formula	symmetry	system	theory	remark	result
orthorhombic intermetallic Ca<sub>2</sub>RhNiZn	#44	-	DFT (r2SCAN)	-	N(E) within ~0.2 eV of E<sub>F</sub> 0.424 states/eV per atom
TiTa2Nb5	I4/mmm	-	DFT (LDA)	-	N(E) within ~0.2 eV of E<sub>F</sub> 1.610 states/eV per atom
tetragonal barium antimonide (Ba<sub>2</sub>Sb)	#139	-1.5% uniaxial strain along [110]	optB88-vdW	doubtful	N(E) within ~0.2 eV of E<sub>F</sub> 0.619 states/eV per atom
trigonal WPtS<sub>3</sub>Se	#156	-	rVV10	-	N(E) within ~0.2 eV of E<sub>F</sub> 0.182 states/eV per atom; G<sub>H</sub> 30.21 GPa; aggregate Young's modulus Y (VRH) 75.34 GPa; elastic constant C<sub>11</sub> 155.3 GPa; elastic constant C<sub>12</sub> 38.87 GPa; elastic constant C<sub>13</sub> 25.88 GPa
TaAl	Immm	-	hybrid DFT (HSE06)	-	N(E) within ~0.2 eV of E<sub>F</sub> 0.461 states/eV per atom; average band velocity magnitude at E<sub>F</sub> 6.209 10⁵ m/s
WN	Pm-3m	-2% biaxial strain in the (001) plane	DFT (LDA)	-	N(E) within ~0.2 eV of E<sub>F</sub> 0.287 states/eV per atom; energy difference ΔE with respect to the unstrained lattice 31.22 meV per atom; average in-plane stress (tensile positive) -22.91 GPa
tetragonal iron sulfide (Fe<sub>5</sub>S<sub>4</sub>)	#87	-	PBEsol+SOC	-	N(E) within ~0.2 eV of E<sub>F</sub> 1.065 states/eV per atom; largest atomic spin magnetic moment 2.688 μB; max. abs. orbital moment on a single atom 0.067 μB
HfVAl6	P4/mmm	-	r²SCAN+SOC	-	N(E) within ~0.2 eV of E<sub>F</sub> 0.272 states/eV per atom